Simulation summary

MgBe3SiB3P3O18 (space group P-6c2, No. 188) was studied in HSE06, where its net magnetization equals 0.0 μ_B/atom.
Within r2SCAN, Y2MoO5 (space group C2/m) is found to have a net magnetization of 0.0 μ_B/atom.